With r²SCAN+rVV10, we obtain for vacancy-compensated Pr-doped Pca2₁ HfO2, Pr on 12.5% of cation sites and vacancies on 3.12% of O sites (unstressed, disorder represented by a single Hf28Pr4O62 quasirandom cell) (remark: the polar phase is strongly distorted) an effective coordination number of Pr of 7.3, a mean bond length of Pr of 2.395 Å, an effective coordination number of Hf of 6.5, a mean bond length of Hf of 2.129 Å, an effective coordination number of O of 3.3 and a mean bond length of O of 2.145 Å.